Computed values

gaseous ZnEt2(thf) (name: diethyl(tetrahydrofuran)zinc) was studied in B2GP-PLYP-D3(BJ)//ωB97X-D3(BJ) (remark: not checked against measurements), where its vertical ionization potential equals 7.94 eV and its adiabatic IE equals 7.06 eV.